According to scalar-relativistic r2SCAN, the isolated neutral Co–Rb diatomic system (lowest-energy spin-unrestricted solution found) has a twice the total spin projection (2S_z) at 1.3 Å of 0.00, a twice the total spin projection (2S_z) at 1.4 Å of 0.00, a twice the total spin projection (2S_z) at 1.5 Å of 0.00, a twice the total spin projection (2S_z) at 1.6 Å of 0.00, a twice the total spin projection (2S_z) at 1.8 Å of 2 and a twice the total spin projection (2S_z) at 2 Å of 2. At the scalar-relativistic PBE0 level, the isolated neutral F–Ti diatomic system (lowest-energy spin-unrestricted solution found) (remark: unlike r2SCAN's) shows a twice the total spin projection (2S_z) at 1.4 Å of 1. According to scalar-relativistic LDA, the isolated neutral S–Cs diatomic system (lowest-energy spin-unrestricted solution found) (remark: unlike r2SCAN's) has a twice the total spin projection (2S_z) at 0.25 Å of 5 and a twice the total spin projection (2S_z) at 0.35 Å of 1. According to scalar-relativistic r2SCAN, the isolated neutral Ar–Re diatomic system (lowest-energy spin-unrestricted solution found) has a twice the total spin projection (2S_z) at 0.3 Å of 1, a twice the total spin projection (2S_z) at 0.35 Å of 1, a twice the total spin projection (2S_z) at 0.4 Å of 1, a twice the total spin projection (2S_z) at 0.45 Å of 1, a twice the total spin projection (2S_z) at 0.5 Å of 1 and a twice the total spin projection (2S_z) at 0.6 Å of 1. According to scalar-relativistic r2SCAN, an isolated pair of neutral B and Ni atoms (lowest electronic state found, spin-unrestricted) has a twice the total spin projection (2S_z) at 0.35 Å of 3, a twice the total spin projection (2S_z) at 0.4 Å of 3, a twice the total spin projection (2S_z) at 0.45 Å of 3, a twice the total spin projection (2S_z) at 0.5 Å of 3, a twice the total spin projection (2S_z) at 0.6 Å of 1 and a twice the total spin projection (2S_z) at 0.7 Å of 1. According to scalar-relativistic Hartree-Fock, the isolated neutral Ni–Se diatomic system (lowest-energy spin-unrestricted solution found) (remark: unlike r2SCAN's) has a twice the total spin projection (2S_z) at 0.5 Å of 4 and a twice the total spin projection (2S_z) at 2 Å of 4. At the scalar-relativistic LDA level, an isolated pair of neutral P and Ar atoms (lowest electronic state found, spin-unrestricted) (remark: unlike r2SCAN's) shows a twice the total spin projection (2S_z) at 0.15 Å of 1 and a twice the total spin projection (2S_z) at 0.9 Å of 1. According to scalar-relativistic r2SCAN, an isolated pair of neutral Ne and Co atoms (lowest electronic state found, spin-unrestricted) has a twice the total spin projection (2S_z) at 0.15 Å of 1, a twice the total spin projection (2S_z) at 0.2 Å of 1, a twice the total spin projection (2S_z) at 0.25 Å of 1, a twice the total spin projection (2S_z) at 0.3 Å of 1, a twice the total spin projection (2S_z) at 0.35 Å of 1 and a twice the total spin projection (2S_z) at 0.4 Å of 1. At the scalar-relativistic r2SCAN level, the isolated neutral Cl–Ar diatomic system (lowest-energy spin-unrestricted solution found) shows a twice the total spin projection (2S_z) at 1.6 Å of 1, a twice the total spin projection (2S_z) at 1.8 Å of 1, a twice the total spin projection (2S_z) at 2 Å of 1, a twice the total spin projection (2S_z) at 2.2 Å of 1, a twice the total spin projection (2S_z) at 2.4 Å of 1 and a twice the total spin projection (2S_z) at 2.6 Å of 1. According to scalar-relativistic r2SCAN, the isolated neutral Cu–Rh diatomic system (lowest-energy spin-unrestricted solution found) has a twice the total spin projection (2S_z) at 0.3 Å of 0.00, a twice the total spin projection (2S_z) at 0.35 Å of 0.00, a twice the total spin projection (2S_z) at 0.4 Å of 0.00, a twice the total spin projection (2S_z) at 0.45 Å of 0.00, a twice the total spin projection (2S_z) at 0.6 Å of 0.00 and a twice the total spin projection (2S_z) at 0.7 Å of 0.00. At the scalar-relativistic r2SCAN level, the isolated neutral Y–Nb diatomic system (lowest-energy spin-unrestricted solution found) shows a twice the total spin projection (2S_z) at 0.4 Å of 2, a twice the total spin projection (2S_z) at 0.45 Å of 0.00, a twice the total spin projection (2S_z) at 0.5 Å of 0.00, a twice the total spin projection (2S_z) at 0.6 Å of 0.00, a twice the total spin projection (2S_z) at 0.7 Å of 0.00 and a twice the total spin projection (2S_z) at 0.8 Å of 0.00. At the scalar-relativistic CCSD(T) level, the isolated neutral As–Nb diatomic system (lowest-energy spin-unrestricted solution found) (remark: unlike r2SCAN's) shows a twice the total spin projection (2S_z) at 1.1 Å of 0.00.